DFT results

monoclinic Lu3Cu2AgO6 in C2/m, no. 12 by AM05 => m_e* 0.60 m₀
tetragonal YZnBC in P4/nmm, no. 129 by r2SCAN => ρ_ab (phonon-limited, 300 K) 24.13 μΩ-cm, phonon-induced electrical resistivity in the c direction at 300 K 21.95 μΩ-cm, λ_ep 0.604, electron mean free path (EMFP) at 300 K 6.370 nm